Calculated properties

Q: What does r²SCAN on HSE06 geometries give for an interstitial Rh atom in 4H-SiC (4H polytype, charge +1, spin 1, about C3v symmetry, nucleus: Rh with 6 Si at 2.17 to 2.58 Å and 6 C at 2.18 to 2.33 Å, part of the defect and with the most spin) (remark: the ground state is unsure)?
A: The site spin magnetisation (Voronoi-cell integration) is 1.045 electrons.

Q: What does HSE give for the Ba-Ti pair (Ba(Hf)–Ti(Hf)) in baddeleyite-type HfO2 (charge -3, spin 1/2, about C1 symmetry, nucleus: Ti with 6 O at 1.83 to 2.24 Å, part of the defect and with the most spin)?
A: The site spin magnetisation (Voronoi-cell integration) is 0.906 electrons, the l = 0 projected spin population in the atom's PAW sphere is 0.005 electrons, the PAW-sphere p spin population of the atom is 0.008 electrons and the d-orbital spin population in the atom's PAW sphere is 0.870 electrons.